Simulation summary

LDA gives ilmenite-type ZnSnO$_3$ an average electron effective mass of 0.18 m_e. GGA-PBE predicts that Ge2ZrTiO6 in P4/mmm has an average electron effective mass of 0.27 m_e. PBE+D3(BJ) predicts that InGa$_2$AlSe$_4$ in P3m1, trigonal (-1% (0001) biaxial strain) (remark: doubtful) has an average electron effective mass of 0.49 m_e. revPBE predicts that ScAlO$_3$ in R32, rhombohedral (remark: doubtful) has an average electron effective mass of 1.89 m_e. GGA-PBE gives ordered Mg$_{0.6}$Zn$_{0.4}$O in R$\bar{3}$m, rhombohedral (2 GPa) an average electron effective mass of 0.31 m_e. PBE+D3(BJ) predicts that SnPN$_3$ in Amm2, orthorhombic (remark: doubtful) has an average electron effective mass of 0.53 m_e. GGA-PBE gives CsRbZrCl$_6$ in F$\bar{4}$3m, cubic (uniaxially strained by +0.8% along [110]) (remark: doubtful) an average electron effective mass of 2.51 m_e. LDA predicts that RbO$_4$Cl in F$\bar{4}$3m, cubic (+2.4% (001) biaxial strain) has an average electron effective mass of 0.57 m_e. GGA-PBEsol predicts that ordered Sn$_{0.5}$Si$_{0.5}$Se$_2$ in C2, monoclinic (-4.5% (010) biaxial strain) has an average electron effective mass of 0.30 m_e. GGA-PBEsol gives monoclinic HfO$_2$ (-1.5% (001) biaxial strain) an average electron effective mass of 1.21 m_e. GLLB-SC predicts that ScCu$_2$InO$_4$ in C2/m, monoclinic (uniaxially strained by +0.75% along [001]) has an average electron effective mass of 0.52 m_e. PBEsol+D3 predicts that H4NF in P63mc has an average electron effective mass of 0.62 m_e. SCAN predicts that glaserite-type K3NaSe2O8 in P-3m1 (+1.5% uniaxial strain along [1-100]) has an average electron effective mass of 0.56 m_e. GGA-PBEsol gives CsLuC$_2$O$_6$ in C2/c, monoclinic (10 GPa) an average electron effective mass of 1.49 m_e. PW91 predicts that Ge$_2$ZrSnO$_6$ in I4mm, tetragonal has an average electron effective mass of 0.58 m_e. r²SCAN predicts that Ba$_2$Li$_2$CS in P$\bar{6}$m2, hexagonal has an average electron effective mass of 0.36 m_e. GGA-PBEsol predicts that YGa2BN4 in Cm, monoclinic has an average electron effective mass of 0.22 m_e. GGA-PBEsol gives Ga$_6$Al$_2$P$_7$As in P3m1, trigonal (+2.25% (0001) biaxial strain) an average electron effective mass of 0.17 m_e. GGA-PBEsol predicts that GaAlAsSb in R3m, rhombohedral has an average electron effective mass of 0.07 m_e. RPBE gives 6H-ZnSe in P63mc (+1.5% uniaxial strain along [1-100]) an average electron effective mass of 0.11 m_e. Experimentally, unstrained ZnSe (zincblende, F-43m) has an electron mass of 0.14 m_e (300 K). GGA-PBEsol gives SiSn in P3m1 (-1.5% biaxial strain in the (0001) plane) (remark: doubtful: the gap is so narrow that the bands may be inverted) an average electron effective mass of 0.17 m_e. GGA-PBE predicts that ordered Hf$_{0.75}$Zr$_{0.25}$O$_2$ in Pmm2, orthorhombic (remark: doubtful) has an average electron effective mass of 0.90 m_e. GGA-PBEsol predicts that InAlO3 in Cm has an average electron effective mass of 0.26 m_e. GGA-PBEsol predicts that In2ScAlAs4 in P3m1 has an average electron effective mass of 0.07 m_e. GGA-PBE gives Mg2TiGeO6 in R3 (remark: doubtful) an average electron effective mass of 2.16 m_e. GGA-PBEsol gives SnZrGe2O8 in Pmm2 an average electron effective mass of 0.23 m_e. GGA-PBE predicts that CdPbSSe in R3m, rhombohedral has an average electron effective mass of 0.21 m_e. PBE+D3(BJ) predicts that ordered W$_{0.2}$Mo$_{0.8}$S$_2$ in Cm, monoclinic (remark: doubtful) has an average electron effective mass of 0.59 m_e. GGA-PBE gives Al$_6$AsP$_2$Sb$_3$ in Cm, monoclinic (uniaxially strained by +1.6% along [001]) an average electron effective mass of 0.12 m_e. AM05 gives GaAlO$_3$ in R3, rhombohedral an average electron effective mass of 0.31 m_e. GGA-PBEsol gives β-Si$_3$N$_4$ in P6$_3$/m, hexagonal (uniaxially strained by -1.2% along [1$\bar{1}$00]) an average electron effective mass of 0.50 m_e. When Si3N4 (amorphous) is measured, the electron mass is 0.5 m_e (film, approximate value). GGA-PBEsol gives Si$_2$GeO$_6$ in C222, orthorhombic (-1.6% (001) biaxial strain) an average electron effective mass of 0.54 m_e.